| formula | system | functional | remark | result |
|---|---|---|---|---|
| Al2O3(1-102) (α phase, clean surface) | surface Al atom (bonded to 5 O, and to O of the adsorbate; 0.2 Å below the adsorbate-free surface's top heavy atom) beside intact adsorbed MeOH, coverage 0.82 per nm² | r2SCAN ΔSCF on r2SCAN+rVV10 geometries | - | Al 2p3/2 BE shift from the substrate signal 0.10 eV; Al 2p3/2 XPS shift due to initial-state effects, measured from the substrate's own peak -0.13 eV; relaxation contribution to the Al 2p3/2 chemical shift with respect to the substrate peak 0.23 eV |
| partially F-terminated AlN(0001) (three F to every four top Al atoms) | surface Al atom (bonded to 3 N and F; 1.8 Å below the adsorbate-free surface's top heavy atom) beside intact adsorbed HCl, coverage 1.00 per nm² | HSE06 ΔSCF on r2SCAN+rVV10 geometries | its lab check passed, but had no case like this; the slab has an unscreened polarization field; the slab's own field lowers the top's lines by roughly 0.55 eV against the substrate's; at best metastable, as a reacted form is lower; a bond of the surface opens | Al 2p3/2 BE shift from the substrate signal 1.14 eV |
| (001)-oriented monoclinic HfO2 after surface hydroxylation (7.6 × 10¹⁴ OH/cm² in bridging sites) | Al atom (in AlCl2; bonded to 2 Cl, and to 3 O of the surface) of reacted AlCl3 (split into AlCl2 (on Hf and O) and Cl (on Hf)), coverage 0.95 per nm² | PBEsol ΔSCF on r2SCAN+rVV10 geometries | not checked against measurements; other products may be lower | Al 2p3/2 CLS relative to Al coordinated to 3 Cl in an isolated AlCl3 molecule -3.03 eV |